Crystal	Space group	System	Theory	Result
Ti4C3N	Pm-3m	using the Hf4C3N cell parameters	DFT (PBE)	average DOS within approximately ±0.2 eV of the Fermi level 0.288 states/eV per atom; modulus of rigidity (Hill average) 96.59 GPa; VRH Young's modulus 216.7 GPa; c11 166.4 GPa; c12 59.86 GPa; c44 143.8 GPa
MgAl2	Fd-3m	(001) in-plane biaxial strain of +1.5%	SCAN	average DOS within approximately ±0.2 eV of the Fermi level 0.336 states/eV per atom; E_strained − E_unstrained 2.435 meV/atom; average of the two in-plane principal stresses (tension taken as positive) 1.450 GPa
PtAl	R-3m	-	DFT (PBEsol)	average DOS within approximately ±0.2 eV of the Fermi level 0.265 states/eV per atom; average Fermi velocity 9.828 10⁵ m/s
TaS2 (tantalum disulphide)	-	isolated sheet, +4% equibiaxial in-plane strain	DFT (PBE)	average DOS within approximately ±0.2 eV of the Fermi level 0.642 states/eV per atom; average in-plane stress (tensile positive) 3.848 N/m
MgSnH3	Cmcm	at 8 gigapascals	DFT (PBE)	average DOS within approximately ±0.2 eV of the Fermi level 0.161 states/eV per atom
YAu2Tl	Fm-3m	at 1 GPa	revTPSS	average DOS within approximately ±0.2 eV of the Fermi level 0.426 states/eV per atom; average Fermi velocity 8.668 10⁵ m/s
A15 vanadium-gallium	-	-	DFT (PBEsol)	average DOS within approximately ±0.2 eV of the Fermi level 1.875 states/eV per atom
Li3AuCl4	I4/mmm	-	DFT (PBE)	average DOS within approximately ±0.2 eV of the Fermi level 0.086 states/eV per atom